| Formula | Space group | Case | measured | Method | Remark | Result |
|---|---|---|---|---|---|---|
| SnCoCuS<sub>4</sub> | Imma, No. 74 | Al substituting for Co, 1 in every 4 substituted | - | BEEF-vdW | - | computed largest E<sub>g</sub> near the Fermi energy 0.371 eV; computed HOMO-LUMO energy gap ΔE<sub>HL</sub> 0.371 eV |
| SrPS<sub>3</sub> | P2<sub>1</sub>/c, No. 14 | Sn substituting for P, dopant: Sn, 25% | - | DD-PBE0 | - | computed largest E<sub>g</sub> near the Fermi energy 2.534 eV; computed HOMO-LUMO energy gap ΔE<sub>HL</sub> 1.394 eV; net μ<sub>spin</sub> per cell 1 μ_B; maximum atom-resolved spin moment 0.109 μ_B |
| SrPo | Fm-3m | - | - | HSE06 | - | computed largest E<sub>g</sub> near the Fermi energy 2.246 eV; computed HOMO-LUMO energy gap ΔE<sub>HL</sub> 2.246 eV |
| MnI<sub>2</sub>O<sub>6</sub> | P2<sub>1</sub>, No. 4 | N substituting for O (site 6 of 6), dopant: N, 4.17% | - | PBEsol | not the ground state; doubtful | computed largest E<sub>g</sub> near the Fermi energy 0.332 eV |
| Li<sub>2</sub>K<sub>2</sub>SSe | P4mm, No. 99 | - | - | HSE06 | - | computed largest E<sub>g</sub> near the Fermi energy 3.802 eV; computed HOMO-LUMO energy gap ΔE<sub>HL</sub> 3.802 eV |
| hexagonal ZnS | - | Te substituting for S, dopant: Te, 25% | undoped ZnS (2H, P63mc): band gap = 3.91 eV (2 K, gap at Gamma) | HSE06 | - | computed largest E<sub>g</sub> near the Fermi energy 1.192 eV; computed HOMO-LUMO energy gap ΔE<sub>HL</sub> 1.192 eV |
| Hg4SSe3 | Pmm2 | - | - | r2SCAN0 | - | computed largest E<sub>g</sub> near the Fermi energy 0.821 eV; computed HOMO-LUMO energy gap ΔE<sub>HL</sub> 0.821 eV |
| AlGa<sub>6</sub>N<sub>2</sub>P<sub>5</sub> | Cm, No. 8 | Sn substituting for Ga (site 3 of 6), 1 in every 12 substituted | - | vdW-DF-cx | - | computed largest E<sub>g</sub> near the Fermi energy 0.859 eV; computed HOMO-LUMO energy gap ΔE<sub>HL</sub> 0.000 eV |